Ag2CdSnS2Se2 (Fmm2) was studied in DFT (PBEsol), where its compression modulus equals 57 GPa.